Calculations on the recoil ejection of Mo from the surface of (100)-oriented molybdenum with 5.1 × 10¹⁴ sulfur atoms/cm² added to its bare surface (surface-normal outward recoil, Er = 7.681 eV, Mo with 9 Mo-Mo / 2 Mo-S bonds to the surface, 1.06 Å below the topmost atom, lateral cell 0.79 nm², 0 K, one trajectory) with r²SCAN molecular dynamics yield a Mo height change z(14.66 fs) − z(0) of 0.56 Å, a Mo height change z(27.67 fs) − z(0) of 1.00 Å, a Mo height change z(45.41 fs) − z(0) of 1.54 Å, a Mo height change z(65.81 fs) − z(0) of 2.07 Å, a Mo height change z(85.69 fs) − z(0) of 2.51 Å and a Mo height change z(115.42 fs) − z(0) of 3.05 Å.